First-principles data

Task: estimate the r²SCAN result for a Zn atom (bonded to 4 O; 3.61 Å from the defect) at an O vacancy holding two H (charge +2; as one H on metal and a hydroxyl; the missing O was bonded to 2 Ga and 1 Zn; nearest metals Ga at 1.8 Å, Zn at 2.0 Å, Ga at 2.7 Å, Zn at 3.1 Å and Zn at 3.6 Å) in low-density a-InGaZnO₄ (ρ = 5.24 g/cm³) (remark: such values missed their lab check; a learned potential made the glass).
Answer: zinc-67 quadrupolar coupling C_Q 16.4 MHz and asymmetry parameter η of the electric field gradient tensor 0.75

Q: What does r2SCAN with semicore states give for a Zn atom (bonded to 4 O at 1.94 to 2.05 Å) in amorphous In-Ga-Zn oxide (In:Ga:Zn = 1:3:2) (defect-free, quenched sample 4) (remark: such values missed their lab check; a learned potential made the glass; the sign means little, as η is near 1)?
A: The zinc-67 quadrupolar coupling C_Q is 7.8 MHz.